DFT results

1. In substituting for one Co atom at a depth of 3.0 Å in Co/Si-terminated CoSi(100): BEEF-vdW on rescaled rev-vdW-DF2 geometries (remark: the same calculation in rev-vdW-DF2 missed its lab check on pure metals; metastable, as a structure with a displaced host atom lies over 1 eV lower) segregation energy ΔE$_{seg}$ referenced to a like site 4.3 Å beneath the surface (negative values favour this site) -0.59 eV
2. fluorinated ($\bar{1}$11)-oriented slab of monoclinic HfO$_2$ with 18.3 × 10¹⁴ fluorine atoms per cm², reaction HfBr3* + F* + SiBr4(g) → HfBr4* + SiFBr3(g) at a top Hf atom (originally bonded to already come out onto the surface, 6.3 Å from its site, and has 6 F), 1.31 nm² cell of a rebuilt version of the surface: HSE06-D3(BJ)//r2SCAN+rVV10 (remark: not checked against measurements; a state may be metastable; the surface has many rebuilt forms, and lower ones may exist; the surface is metastable, as it has a lower form) reaction energy for uptake of the ligand -0.07 eV
3. an adlayer of atomic Al on Al-terminated RuAl(100), 1.07 nm² cell: optB88-vdW//rev-vdW-DF2 (remark: not checked against measurements; at best metastable in rev-vdW-DF2) mean energy of formation per adsorbate from Al(s) at 14.9 per nm² 0.02 eV, mean energy of formation per adsorbate from Al(s) at 16.7 per nm² 0.06 eV
4. gas-phase reaction Ru(C6H6)(chd) → Ru(chd) + C6H6, chd: 1,3-cyclohexadiene: a collision-limit estimate on ωB97M(2)//PBE0-D3(BJ) (remark: not checked against measurements; far from the other functionals) upper limit of log10 k∞ (k∞ in s⁻¹) at 200 °C -20.2, upper limit of log10 k∞ (k∞ in s⁻¹) at 300 °C -13.4, upper limit of log10 k∞ (k∞ in s⁻¹) at 400 °C -8.6
5. rutile-type TiO$_2$ with 2 substitutional Sc on the Ti sublattice and 1 vacancy on the O sublattice per 8-formula-unit cell, minimum-energy configuration among those tried, (110) film with in-plane lattice fixed to SnO$_2$, SG Cm, ideal rutile axes a ≤ b, one domain, 0 K, constant strain: LDA (remark: the same calculation in r2SCAN+rVV10 missed its lab check; for one orientation of the dopants; undoped rutile TiO2 comes out much too soft) ΔD/(ε$_0$ ΔE) normal to the film between E = ±1 MV/cm 27.8, induced OOP polarization at 1 MV/cm (dielectrically stiffer sense) 2.28 μC cm⁻², capacitive energy density at 1 MV/cm (E ⊥ film plane, stiffer bias direction) 1.13 J/cm³
6. rearranged surface-fluorinated m-HfO$_2$($\bar{1}$11) slab bearing F, with a further 2 F substituted for each of 0.8 O atoms per nm², surface unit cell of 1.31 nm²: RPBE//r2SCAN+rVV10 (remark: a rebuilt layer, which a real surface needn't reach) E$_{vac}$(modified) − E$_{vac}$(unmodified), each relative to the potential deep in the slab 0.43 eV
7. gas-phase reaction IrCp(CO)2 → IrCp(CO) + CO: r2SCAN+rVV10//PBE0-D3(BJ) (remark: not checked against measurements; a ground state's spin is unsure) Δ$_r$H(298 K) 299.4 kJ/mol
8. gas-phase reaction Cr(CO)5(PMe3) → Cr(CO)5 + PMe3: a collision-limit estimate on PBE0-D3(BJ) (remark: not checked against measurements) upper limit of log10 k∞ (k∞ in s⁻¹) at 200 °C -5.3, upper limit of log10 k∞ (k∞ in s⁻¹) at 300 °C -1.2, upper limit of log10 k∞ (k∞ in s⁻¹) at 400 °C 1.7
9. β-MgPd$_3$ (space group Pm$\bar{3}$m, no. 221), cell and coordinates from the r²SCAN meta-GGA: r2SCAN + Boltzmann transport with a constant mean free path (remark: this method missed its lab check; the bands' parts of the mean Hall coefficient nearly cancel, so unequal scattering could change even its sign) ordinary Hall effect (OHE) coefficient at 295 K (weak field, negative for electrons) -0.235 ×10⁻¹⁰ m³/C
10. ZnF$_2$(110) with an extra ZnF$_2$ formula unit, reaction Zn* + 2 F* + 2 Sn(acac)2(g) → Zn(acac)2(g) + 2 SnF(acac)(g) at the added Zn atom (originally bonded to 5 F), surface unit cell of 1.65 nm²: rev-vdW-DF2//r2SCAN+rVV10 (remark: r2SCAN+rVV10 missed its lab check on which materials etch) overall reaction energy, normalized per atom removed 0.47 eV
11. SiCl2CH2CHCH2(ads) → SiClCH2CHCH2(ads) + Cl(ads) on Ni-terminated δ-Ni2Si(100) (axes b < a < c): r2SCAN+rVV10//rev-vdW-DF2 (remark: the same calculation in rev-vdW-DF2 missed its lab check) forward activation barrier from the adsorbed reactant 0.35 eV
12. Si$_4$O$_5$N$_2$/Si(001), Si atom (bonded to 1 H at 1.57 Å and 3 Si at 2.39 to 2.44 Å; bonded to the added H; 1.5 Å into the Si from the interface) at interstitial H (charge -1; 0.7 Å into the Si from the interface) in a stack: PBEsol ΔSCF on HSE06 geometries (remark: atoms' shifts narrowly missed their lab check; one small model of the interface; the frozen core made Si's shifts 12% too large in test molecules) Si 2p core-level shift (CLS) referenced to the same atom in the defect-free cell -0.43 eV, Si 2p core-level shift in the initial-state approximation, with respect to the same atom in the absence of the defect -0.54 eV, ΔE$_B$^final(Si 2p), screening term only, vs. the same atom without the defect 0.11 eV
13. free-standing (001) slab of tetragonal (P42/nmc) ZrO$_2$ with 6 cation layers, indexing cell 3.6 Å × 3.6 Å × 5.2 Å, O-to-NH substitution density of 2 per 26 Å² per side: HSE06 on r2SCAN+rVV10 geometries (remark: not checked against measurements) surface energy (mean of both faces, relative to the crystal and free NH3 and H2O at 0 K) 2.6 J/m2, energy with respect to the bulk monoclinic (P21/c) phase and isolated NH$_3$ and H$_2$O molecules at 0 K 797.8 meV per cation, parent bulk phase energy with the monoclinic (P21/c) bulk set to zero 95.3 meV per cation, total-energy change per substitution of NH for O on the bare film, with uptake of NH$_3$ and release of H$_2$O (negative when energetically favoured) 1.081 eV
14. amorphous Ga-Zn mixed oxide with a molar Ga-to-Zn ratio of 1:5, O atom (neighbours Ga at 1.81 Å (which has 4 O), Zn at 1.93 Å (3 O), Zn at 2.00 Å (5 O); 2.7 Å from the defect) at interstitial H (charge 0; as H on metal; nearest metals Zn at 1.6 Å, Zn at 1.7 Å, Zn at 2.6 Å, Zn at 2.7 Å and Ga at 3.3 Å): HSE06 on r2SCAN geometries (remark: a learned potential made the glass; the structure isn't a minimum in HSE06; this form is never the stable one in HSE06) ¹⁷O isotropic hyperfine coupling constant -14.0 MHz, ¹⁷O hyperfine tensor eigenvalue closest to zero 7.1 MHz, oxygen-17 principal hyperfine parameter A of intermediate magnitude 7.3 MHz, ¹⁷O hyperfine principal value (largest in magnitude) -56.5 MHz
15. amorphous Ga-Zn mixed oxide with a molar Ga-to-Zn ratio of 1:1, Zn atom (bonded to 4 O at 1.92 to 2.25 Å), melt-quench model no. 2, without defects: HSE06 on r2SCAN geometries (remark: such values missed their lab check; a learned potential made the glass) ⁶⁷Zn C_Q 30.0 MHz
16. antipolar Pbca phase of HfO$_2$ with Ni substituted on 6.25% of the cation sites and 3.12% of the O sites vacant for charge compensation, stress-free, Hf$_{30}$Ni$_2$O$_{62}$ SQS supercell, one configuration: r2SCAN+rVV10 CN_eff(Ni) 4.9, mean bond distance of Ni to its bonded neighbours 2.062 Å, CN_eff(Hf) 6.7, mean bond distance of Hf to its bonded neighbours 2.125 Å, CN_eff(O) 3.4, mean bond distance of O to its bonded neighbours 2.122 Å